| crystal | space group | case | lab value | functional | remark | result |
|---|---|---|---|---|---|---|
| Zr$_{5}$NbCN$_{5}$ | No. 123 | neutral $\mathrm{Va_{Zr}}$ (next to 1 C and 5 N), calculated in a cell of 48 atoms | - | hybrid DFT (HSE06) | - | near-Fermi-level density of states (DOS, window half-width ≈ 0.4 eV) 0.236 states/eV per atom |
| Hf$_{2}$Sb | No. 139 | $\mathrm{Bi_{Sb}}$, 1 out of 16 | - | DFT-PBEsol | - | near-Fermi-level density of states (DOS, window half-width ≈ 0.4 eV) 0.712 states/eV per atom |
| IrAl3 | P63/mmc | Cd substituting for Ir, 25% Cd | - | LAK | doubtful: the cells may differ in a second way, such as a distortion that only some of them made, so their differences needn't come from the stated change | near-Fermi-level density of states (DOS, window half-width ≈ 0.4 eV) 0.238 states/eV per atom |
| cubic perovskite KFeF$_{3}$ | - | - | ordered moment = 4.4 μB (perovskite, for Fe, neutron diffraction) | DFT (LDA) | - | near-Fermi-level density of states (DOS, window half-width ≈ 0.4 eV) 0.640 states/eV per atom; spin polarization near the Fermi level -100 %; highest spin moment of any atom 3.803 μB |
| RhPtNiGa | No. 216 | - | - | DFT (r2SCAN) | - | near-Fermi-level density of states (DOS, window half-width ≈ 0.4 eV) 0.838 states/eV per atom; spin polarization near the Fermi level -67.48 %; highest spin moment of any atom 0.862 μB |
| Sn$_{2}$GeSi | No. 186 | - | - | hybrid DFT (HSE06) | - | near-Fermi-level density of states (DOS, window half-width ≈ 0.4 eV) 0.150 states/eV per atom |
| SrY$_{2}$Al$_{9}$ | No. 166 | neutral $\mathrm{Va_{Al}}$ (site 1 of 3), calculated in a cell of 48 atoms | - | DFT (r2SCAN) | - | near-Fermi-level density of states (DOS, window half-width ≈ 0.4 eV) 0.422 states/eV per atom |
| SrMgAlSn$_{2}$ | No. 119 | $\mathrm{Ga_{Sn}}$, 1 out of 10 | - | rev-vdW-DF2 | - | near-Fermi-level density of states (DOS, window half-width ≈ 0.4 eV) 0.393 states/eV per atom |
| Pt$_{2}$CuZn | No. 166 | - | - | BEEF-vdW | - | near-Fermi-level density of states (DOS, window half-width ≈ 0.4 eV) 0.469 states/eV per atom |
| Hf4ZrSe6Te4 | P3m1 | As substituting for Te (site 2 of 4), 1 in 12 | - | rVV10 | - | near-Fermi-level density of states (DOS, window half-width ≈ 0.4 eV) 0.251 states/eV per atom |
| OsInO$_{4}$ | No. 14 | - | - | DFT (r2SCAN) | - | near-Fermi-level density of states (DOS, window half-width ≈ 0.4 eV) 0.292 states/eV per atom; spin polarization near the Fermi level 1.97 %; highest spin moment of any atom 1.779 μB |
| Hf$_{3}$Pd$_{4}$Ge$_{2}$Si$_{2}$ | No. 12 | neutral $\mathrm{Va_{Pd}}$, calculated in a cell of 33 atoms | - | vdW-DF-C09 | - | near-Fermi-level density of states (DOS, window half-width ≈ 0.4 eV) 0.352 states/eV per atom |
| AlPt$_{27}$Pd$_{4}$ | No. 221 | - | - | HSE12 | - | near-Fermi-level density of states (DOS, window half-width ≈ 0.4 eV) 0.911 states/eV per atom |
| PtAu11Sn12Sb12 | R3 | - | - | DFT (r2SCAN) | - | near-Fermi-level density of states (DOS, window half-width ≈ 0.4 eV) 0.454 states/eV per atom |
| YPt2Zn | P4/mmm | neutral Pt-on-Y antisite, 32-atom cell | - | OFR2 | - | near-Fermi-level density of states (DOS, window half-width ≈ 0.4 eV) 0.305 states/eV per atom |
| Bi3SeS3 | P21/m | N substituting for Se, 1 in 4 | - | DFT (r2SCAN) | - | near-Fermi-level density of states (DOS, window half-width ≈ 0.4 eV) 0.160 states/eV per atom |
| Cr$_{5}$BSi$_{3}$ | No. 193 | $\mathrm{Ge_{Si}}$, 1 out of 12 | - | mBEEF | - | near-Fermi-level density of states (DOS, window half-width ≈ 0.4 eV) 0.581 states/eV per atom; spin polarization near the Fermi level 2.40 %; net spin magnetization integrated over the cell 20.78 μB; highest spin moment of any atom 1.379 μB |
| Si$_{5}$C | No. 10 | - | - | TM | - | near-Fermi-level density of states (DOS, window half-width ≈ 0.4 eV) 0.108 states/eV per atom |
| Sc$_{6}$Si$_{2}$C | No. 225 | - | - | DFT (r2SCAN) | - | near-Fermi-level density of states (DOS, window half-width ≈ 0.4 eV) 0.887 states/eV per atom |
| In$_{2}$GaTe$_{2}$Se | No. 107 | neutral $\mathrm{Va_{Ga}}$, calculated in a cell of 30 atoms | - | DFT-PBEsol | - | near-Fermi-level density of states (DOS, window half-width ≈ 0.4 eV) 0.388 states/eV per atom |
| Sc$_{3}$Co$_{2}$Zn$_{3}$ | No. 189 | neutral $\mathrm{Zn_{i}}$, calculated in a cell of 24 atoms | - | hybrid DFT (HSE06) | - | near-Fermi-level density of states (DOS, window half-width ≈ 0.4 eV) 0.548 states/eV per atom |
| PdSn$_{4}$ | No. 12 | $\mathrm{Pb_{Sn}}$ (site 3 of 3), 1 out of 24 | - | DFT (LDA) | - | near-Fermi-level density of states (DOS, window half-width ≈ 0.4 eV) 0.458 states/eV per atom |
| YZr$_{2}$Pt$_{9}$ | No. 123 | neutral $\mathrm{Va_{Pt}}$ (site 3 of 4), calculated in a cell of 24 atoms | - | vdW-DF2 | doubtful: the result may owe much to the strain of another method's geometry | near-Fermi-level density of states (DOS, window half-width ≈ 0.4 eV) 0.346 states/eV per atom |
| BaLaZn$_{2}$Si$_{2}$ | No. 164 | $\mathrm{Mg_{Zn}}$, 1 out of 8 | - | DFT (r2SCAN) | - | near-Fermi-level density of states (DOS, window half-width ≈ 0.4 eV) 0.483 states/eV per atom |
| WPt$_{6}$Ni | No. 123 | neutral $\mathrm{H_{i}}$, calculated in a cell of 32 atoms | - | DFT (r2SCAN) | - | near-Fermi-level density of states (DOS, window half-width ≈ 0.4 eV) 0.742 states/eV per atom; spin polarization near the Fermi level -27.94 %; net spin magnetization integrated over the cell 5.297 μB; highest spin moment of any atom 0.995 μB |
| Ti$_{2}$Fe$_{4}$AlGa | No. 51 | - | - | DFT-PBEsol | - | near-Fermi-level density of states (DOS, window half-width ≈ 0.4 eV) 1.097 states/eV per atom; spin polarization near the Fermi level -30.02 %; highest spin moment of any atom 0.436 μB |
| Fe$_{4}$PdNi$_{7}$ | No. 2 | neutral $\mathrm{Ni_{Fe}}$ (next to 3 Fe, 8 Ni and 1 Pd), calculated in a cell of 24 atoms | - | hybrid DFT (HSE06) | - | near-Fermi-level density of states (DOS, window half-width ≈ 0.4 eV) 0.290 states/eV per atom; spin polarization near the Fermi level -31.16 %; net spin magnetization integrated over the cell 35.62 μB; highest spin moment of any atom 3.425 μB |
| V2AlC MAX phase | P63/mmc | Br substituting for C, 1 in 8 | - | DFT (r2SCAN) | - | near-Fermi-level density of states (DOS, window half-width ≈ 0.4 eV) 0.613 states/eV per atom |
| Mg$_{2}$CdSc$_{6}$In$_{3}$ | No. 12 | - | - | DFT (r2SCAN) | - | near-Fermi-level density of states (DOS, window half-width ≈ 0.4 eV) 0.797 states/eV per atom; VRH shear modulus G 40.38 GPa; Young's modulus (Voigt–Reuss–Hill average) 100.6 GPa; ν (Hill average) 0.246; longitudinal wave speed c$_{L}$ in a polycrystal 4.992 km/s; transverse elastic wave velocity in the polycrystal 2.898 km/s |
| α-Pt$_{2}$Si | - | $\mathrm{Mn_{Pt}}$, 1 out of 16 | - | HSEsol | - | near-Fermi-level density of states (DOS, window half-width ≈ 0.4 eV) 0.139 states/eV per atom |
| NbSn3S8 | P3m1 | - | - | r2SCAN+D3(BJ) | - | near-Fermi-level density of states (DOS, window half-width ≈ 0.4 eV) 0.185 states/eV per atom |
| AgZnGa | No. 156 | - | - | DFT-PBEsol | doubtful | near-Fermi-level density of states (DOS, window half-width ≈ 0.4 eV) 0.333 states/eV per atom |